DFT results

We ran r2SCAN with spin-orbit coupling, by independent particles and with the shift to HSE06's gap, at 1550 nm on orthorhombic Tc3GaAl2Si3 (Pmmn) (gap: HSE06, wavelength: 1550, thickness: 500) and found that its refractive index at 1550 nm, if that lies below the direct gap with spin-orbit coupling is 4.05 and its birefringence at 1550 nm, if that lies below the direct gap with spin-orbit coupling is 0.292.